When IrCrTa2 [P4/mmm, tetragonal] (at 8 GPa) is calculated with HSEsol, the density of states within about 0.2 eV of the Fermi level is 0.447 states/eV per atom and the mean Fermi velocity is 4.545 10⁵ m/s. When Pd2CuSn [I4/mmm] (-3% biaxial strain in the (010) plane) is calculated with MACE-MPA-0 (machine-learned potential) (remark: without LO-TO splitting), the highest zone-center phonon is 182 cm-1. When W3Ta2HfC6 [P4mm, tetragonal] is calculated with SCAN, the density of states within about 0.4 eV of the Fermi level is 0.380 states/eV per atom. We ran LDA+U on BaRuNiO6 [P312] (remark: doubtful: the gap is so narrow that the bands may be crossed or inverted) and found that its theoretical band gap is 0.07 eV. We ran MACE-MPA-0 (machine-learned potential) on AuNbZr2N [P4/mmm, tetragonal] and found that its shear modulus (Hill average) is 63.96 GPa, its Young's modulus (Hill average) is 169.6 GPa, its elastic constant C11 is 259.5 GPa, its elastic constant C12 is 91.02 GPa, its elastic constant C13 is 117.1 GPa and its elastic constant C33 is 298.9 GPa. When Zr4Ag4AlGa3 [Imm2] is calculated with r²SCAN, the density of states within about 0.4 eV of the Fermi level is 0.583 states/eV per atom and the highest zone-centre vibration of the computed cell is 317.7 cm⁻¹. When CuAgRb2Te2 [P-6m2, hexagonal] is calculated with PET-MAD-S 1.6+D3(BJ) (machine-learned potential), the shear modulus (Hill average) is 17.93 GPa, the Young's modulus (Hill average) is 44.69 GPa, the elastic constant C11 is 72.34 GPa, the elastic constant C12 is 30.26 GPa, the elastic constant C13 is 13.35 GPa and the elastic constant C33 is 33.11 GPa. When Ag8SF6 [R-3] (+1.5% biaxial strain in the (10-10) plane) is calculated with SG4, the energy relative to the unstrained cell is 0.506 meV/atom and the mean in-plane stress, positive in tension is 0.413 GPa.